{"formula": "Na2La14Ge7Te8", "sg": "R-3m", "xc": "r2SCAN", "density [g/cm³]": 5.74, "energy above competing phases [meV/atom]": 29, "cohesive energy [eV/atom]": 4.74, "states at Fermi level [per eV per atom]": 0.05}
{"formula": "B2AsP", "sg": "I-42d", "xc": "HSE06", "calculated band gap [eV]": 1.86}
{"formula": "Cs2Ru8Ir4Al7Ge3Si2", "sg": "I4/mmm, No. 139", "xc": "r²SCAN+rVV10", "volume [Å³ per atom]": 16.2}
{"formula": "FeGeSi30", "sg": "P1, No. 1", "xc": "the study of doping limits (r²SCAN, against HSE06's band edges)", "n-type doping limit below the conduction-band bottom [eV]": -0.03, "p-type doping limit above the valence-band top [eV]": 0.05}
{"formula": "Co-Ir compound CoIr2", "sg": "P-3m1, No. 164", "xc": "r2SCAN", "density [g/cm³]": 18.48, "energy above competing phases [meV/atom]": 38, "cohesive energy [eV/atom]": 6.29, "states at Fermi level [per eV per atom]": 1.07}
{"formula": "calcium copper phosphide (CaCu4P2)", "sg": "P4_2/mnm, No. 136", "xc": "PBEsol", "density [g/cm³]": 6.12, "energy above competing phases [meV/atom]": -28, "states at Fermi level [per eV per atom]": 0.20}
{"formula": "Cu2Al2Te3Se", "sg": "C2", "case": "carriers: holes", "xc": "HSE06 with spin-orbit coupling where it matters, averaged at 300 K, over all directions", "mean hole mass in HSE06 [mₑ]": 0.56}
{"formula": "scandium gallium oxide (Sc3GaO6)", "sg": "R-3, No. 148", "case": "(21-31) slab", "xc": "r2SCAN", "adsorption energy of whole H2 in r2SCAN [eV]": -0.16}